First-principles data

According to r²SCAN, In2 Mg1 Se2 Te2 (space group C2, no. 5) has a K<sub>0</sub> of 27 GPa. At the r²SCAN level, Cd1 Mn3 Pd12 (space group P4/mmm, no. 123) shows a K<sub>0</sub> of 160 GPa. According to r²SCAN, V2InC (space group P63/mmc) has a K<sub>0</sub> of 166 GPa. At the r²SCAN level, Hf1 Li2 O6 W1 (space group R3, no. 146) shows a K<sub>0</sub> of 127 GPa. According to r²SCAN, F8 Mg3 Na2 (space group C2/m, no. 12) has a K<sub>0</sub> of 55 GPa. According to r²SCAN, Ir1 Ni5 (space group C2/m, no. 12) has a K<sub>0</sub> of 236 GPa. At the r²SCAN level, TiNbB3 (space group Cmcm) shows a K<sub>0</sub> of 267 GPa. According to r²SCAN+rVV10, ordered Mg<sub>0.5</sub>Hg<sub>0.5</sub>F<sub>2</sub> (space group P2<sub>1</sub>/c, no. 14) has a K<sub>0</sub> of 88 GPa.